When a neutral C self-interstitial in C2N3Ta4W in P3m1 (40-atom cell, μi = μi(pure element)) is calculated with BEEF-vdW (remark: doubtful: it includes the strain energy of another functional's geometry), the energy of formation is 5.3 eV.
When neutral N at an interstitial site in La5Ru2Zn in Fmmm (32-atom cell, μi = μi(pure element)) is calculated with DFT (PBEsol) (remark: doubtful: it relaxed to a cell whose proportions differ from the given one's by over 8%), the energy of formation is -1.5 eV.
When a neutral H interstitial in La5GeSe4 in I4/m (30-atom cell, from the pure elements) is calculated with DFT (r2SCAN), the energy of formation is 0.0 eV.
When a neutral Tl vacancy in CuF3Tl in I4/mcm (30-atom cell, μi = μi(pure element)) is calculated with optB88-vdW (remark: doubtful: it includes the strain energy of another functional's geometry), the energy of formation is 3.0 eV.
We ran DFT (r2SCAN) on a neutral H interstitial in TlSe-type KInS2 in I4/mcm (32-atom cell, from the pure elements) and found that its energy of formation is 2.3 eV.
We ran DFT (r2SCAN) on a neutral Al antisite on the Ag site (next to 5 Ag, 5 Al and 2 Y) in Ag7Al5Y in C2 (26-atom cell, μi = μi(pure element)) and found that its energy of formation is 0.2 eV.
We ran DFT (PBEsol) on a neutral K vacancy (site 1 of 2) in K2S4SbY in P2/m (32-atom cell, μi = μi(pure element)) and found that its energy of formation is 2.6 eV.
We ran BEEF-vdW on a neutral Ag vacancy (site 4 of 5) in Ag5Cu4 in I4mm (36-atom cell, Ag-rich) (remark: doubtful: it includes the strain energy of another functional's geometry) and found that its energy of formation is 0.4 eV.
When a neutral As vacancy (site 3 of 4) in Al5As4InP2 in P1 (24-atom cell, μi = μi(pure element)) is calculated with hybrid DFT (HSE06) (remark: doubtful: it includes the strain energy of another functional's geometry), the energy of formation is 4.0 eV.
We ran hybrid DFT (HSE06) on a neutral W vacancy (site 3 of 3) in Hf3Ti2W3C4 in P3m1 (48-atom cell, from the pure elements) (remark: doubtful: it includes the strain energy of another functional's geometry) and found that its energy of formation is 2.0 eV.
We ran hybrid DFT (HSE06) on a neutral Ag vacancy in Ag2La3Pt7 in C2/m (36-atom cell, μi = μi(pure element)) (remark: doubtful: it includes the strain energy of another functional's geometry) and found that its energy of formation is -0.3 eV.
We ran DFT (r2SCAN) on a neutral Ag-on-Cu antisite in Sr2AgCuAs2 in P-6m2 (24-atom cell, from the pure elements) and found that its energy of formation is -0.1 eV.
We ran PET-OMat-S (machine-learned potential) on a neutral Al antisite on the Ni site in AlNi2V in P4/mmm (32-atom cell, μi = μi(pure element)) and found that its energy of formation is 0.7 eV.
When a neutral Ti antisite on the Mg site (site 1 of 2) in Mg4N8Ta3Ti in R-3m (32-atom cell, μi = μi(pure element)) is calculated with DFT (PBEsol), the energy of formation is -1.3 eV.
When a neutral Ag-on-Mo antisite in a sheet of Ag2MoBr6 (36-atom cell, from the pure elements) is calculated with PET-OMat-S (machine-learned potential), the energy of formation is 1.8 eV.
When a neutral Zn antisite on the Y site in Co3Ge4Y2Zn in P-4m2 (30-atom cell, μi = μi(pure element)) is calculated with DFT (r2SCAN), the energy of formation is 4.0 eV.
We ran r2SCAN+rVV10 on a neutral W vacancy in Co3Ni4W in I4/mmm (32-atom cell, μi = μi(pure element)) (remark: doubtful: it includes the strain energy of another functional's geometry) and found that its energy of formation is 1.6 eV.
When neutral Cu at an interstitial site in Cl2N2O4PdRb2 in Cmce (44-atom cell, μi = μi(pure element)) is calculated with DFT (PBEsol) (remark: doubtful: the cell isn't fully relaxed), the energy of formation is 1.9 eV.
We ran SevenNet-0 (machine-learned potential) on a neutral Rh vacancy (site 3 of 3) in GeRh5Sc6 in Immm (24-atom cell, μi = μi(pure element)) and found that its energy of formation is 2.1 eV.
When a neutral Rb vacancy (site 2 of 2) in BiLi4Rb2Sb in Pmm2 (32-atom cell, μi = μi(pure element)) is calculated with DFT (r2SCAN) (remark: doubtful), the energy of formation is 1.9 eV.
When a neutral Ga vacancy (site 1 of 5) in Ca2Ga7Ge in P-4m2 (30-atom cell, μi = μi(pure element)) is calculated with PET-OMat-S (machine-learned potential), the energy of formation is 0.6 eV.
We ran r2SCAN+rVV10 on neutral H at an interstitial site in BrLuS in Pmmn (24-atom cell, μi = μi(pure element)) and found that its energy of formation is 2.2 eV.
We ran PET-OMat-S (machine-learned potential) on a neutral Sr vacancy (6-fold site) in Sr4HfO6 in R-3c (44-atom cell, from the pure elements) and found that its energy of formation is 5.7 eV.
When a neutral Si vacancy (next to 4 Ge) in C2Ge7Si5 in R3m (42-atom cell, μi = μi(pure element)) is calculated with hybrid DFT (HSE06) (remark: doubtful: it includes the strain energy of another functional's geometry), the energy of formation is 1.7 eV.
We ran DFT (PBEsol) on a neutral Mn vacancy in MnCu3Al4 in P4/mmm (32-atom cell, from the pure elements) and found that its energy of formation is 0.7 eV.
We ran DFT (r2SCAN) on a neutral Cu vacancy (6-fold site) in Al2Cu9Y3 in C2/m (28-atom cell, μi = μi(pure element)) and found that its energy of formation is 0.9 eV.
When a neutral P-on-B antisite (next to 4 P) in B6P3AsSb2 in Cm (36-atom cell, from the pure elements) is calculated with DFT (r2SCAN), the energy of formation is 2.8 eV.
We ran DFT (r2SCAN) on a neutral Si vacancy (next to 3 Mo, 5 Si and 2 Zr) in Zr2MoSi6 in C222 (36-atom cell, from the pure elements) and found that its energy of formation is 2.2 eV.
When a neutral N vacancy (site 2 of 4) in AsGa6N4P in P3m1 (36-atom cell, μi = μi(pure element)) is calculated with SevenNet-l3i5+D3(BJ) (machine-learned potential) (remark: doubtful: it relaxed to a cell whose proportions differ from the given one's by over 8%), the energy of formation is 4.3 eV.
We ran DFT (r2SCAN) on a neutral Nb vacancy in NbPd9Ti2 in P4/mmm (48-atom cell, μi = μi(pure element)) and found that its energy of formation is -0.5 eV.
We ran DFT (PBEsol) on a neutral Sn vacancy in SiSn in Fmmm (tin-rich, 32 atoms/cell) and found that its energy of formation is 1.4 eV.
When a neutral Sc vacancy in Fe4ScTa in F-43m (24-atom cell, μi = μi(pure element)) is calculated with PET-OMat-S (machine-learned potential), the energy of formation is 3.2 eV.